Ta6Ni7 (R-3m), (10-11) surface, 4.1 Å film | HISS (remark: doubtful: it includes the strain energy of another functional's geometry) | surface energy: 2.96 J m⁻²
AgHg$_2$InS$_4$(010) slab (Cm), slab thickness = 8.2 Å | r2SCAN+D3(BJ)+SOC (remark: doubtful: it includes the strain energy of another functional's geometry) | surface energy: 0.39 J m⁻²
wurtzite GaP (P6$_3$mc), titanium at the gallium position, site fraction 1/18 | DFT (PBEsol) | net magnetic moment of the simulation cell (spin only): 1 μB | maximum local spin moment: 0.643 μB
Al3BAs2P2 (Cm) | r2SCAN meta-GGA | ρ: 3.263 g/cm3 | average nearest-neighbor distance: 2.209 Å | a-axis lattice constant: 12.60 Å | lattice constant b: 3.772 Å | c-axis length: 6.591 Å | conventional-cell β: 99.42 degrees
CdSn3Se4 (R-3m), (10-10) surface, 4.8 Å film | WC (remark: doubtful: the cells may differ in a second way, such as a distortion that only some of them made, so their differences needn't come from the stated change) | E$_{vac}$ − E$_{CBM}$: 4.07 eV
CaCu$_3$Sn$_4$O$_{12}$ (Im$\bar{3}$), neutral vacant tin site, 40-site supercell | r2SCAN meta-GGA | net magnetic moment of the simulation cell (spin only): 2 μB | maximum local spin moment: 0.244 μB
Ba$_3$Sr$_4$(101) slab (I4/mmm), slab thickness = 14.2 Å | vdW-DF3-opt1 | calculated bandgap energy: 0.00 eV
rock-salt MgS (Fm$\bar{3}$m) | DFT (PBEsol) | maximum zone-centre vibrational frequency of the computational cell: 306.6 cm-1
Ca2PtGe2 (C2/m), neutral Ca vacancy (8-fold site), 30-atom cell, from the pure elements | r2SCAN+SOC (remark: doubtful: it includes the strain energy of another functional's geometry) | defect formation energy: 3.12 eV
TiTa$_6$W$_5$ (Immm) | DFT (PBEsol) | density of states within about 0.4 eV of the Fermi energy: 0.901 states/eV per atom
CoPt$_3$Ni$_2$Cu$_2$Al$_8$ (I4mm) | MACE-MPA-0 (machine-learned potential) | Hill-averaged shear modulus G$_H$: 54.93 GPa | Young's modulus E in the Hill approximation: 147.1 GPa | maximum zone-centre vibrational frequency of the computational cell: 337.1 cm-1 | ΔE$_{mix}$ vs. P4mm Co$_2$NiCuAl$_4$ and P4mm Pt$_2$NiCuAl$_4$: 0.158 meV per atom | polycrystalline Poisson's ratio ν (Hill average): 0.339 | polycrystalline longitudinal elastic wave velocity v$_l$: 5.109 km s⁻¹
BeZn$_3$S$_4$ (P$\bar{4}$3m) | DFT (PBEsol) | ρ: 3.873 g/cm3 | average nearest-neighbor distance: 2.199 Å | a-axis lattice constant: 5.229 Å | mean nearest-neighbour (NN) distance of sulfur for a coordination number of 4: 2.267 Å
YRuP (P$\bar{6}$2m), neutral hydrogen interstitial, supercell size: 27 atoms, reference: pure elements | vdW-DF3-opt1 (remark: doubtful: it includes the strain energy of another functional's geometry) | defect formation energy: 0.06 eV
Fe$_6$Co$_5$Ni (P$\bar{3}$m1) | DFT-LDA | total magnetic moment per atom: 2.11 μB per atom
SnBiSe$_3$(010) slab (P2$_1$/m), slab thickness = 8.1 Å | HSE06 hybrid DFT (remark: doubtful: it includes the strain energy of another functional's geometry) | surface energy: 0.12 J m⁻²
TlZnCl$_3$(001) slab (C2/m), slab thickness = 4.9 Å | vdW-DF3-opt1 | calculated bandgap energy: 4.27 eV
YNiGe (Pnma), neutral vacant germanium site, supercell size: 24 atoms, reference: pure elements | DFT-LDA (remark: doubtful: it includes the strain energy of another functional's geometry) | defect formation energy: 3.15 eV
NiB4 (R-3m), (11-20) surface, 7.2 Å film | r2SCAN meta-GGA | WF: 5.16 eV
Ta4Rh5In (P4/mmm) | HSE06 hybrid DFT | density of states within about 0.2 eV of the Fermi energy: 0.583 states/eV per atom
InGa$_3$PAs$_3$ (P3m1), tellurium at the phosphorus position, site fraction 1/4 | GAM (remark: doubtful) | energy of substitution: 0.28 eV
MgFeF$_4$ (C2/c), chlorine at the fluorine position (next to 1 Fe and 2 Mg), site fraction 1/16 | mTASK | net magnetic moment of the simulation cell (spin only): 16 μB | maximum local spin moment: 3.820 μB
ScZr$_8$(10$\bar{1}$0) slab (P6/mmm), slab thickness = 22.3 Å | r2SCAN+SOC | density of states within about 0.2 eV of the Fermi energy: 0.943 states/eV per atom
VSn(10$\bar{1}$0) slab (P6/mmm), slab thickness = 12.5 Å | r2SCAN meta-GGA | surface energy: 1.47 J m⁻²
Pd$_4$Al (P2$_1$3) | r2SCAN+rVV10 | density of states within about 0.4 eV of the Fermi energy: 0.610 states/eV per atom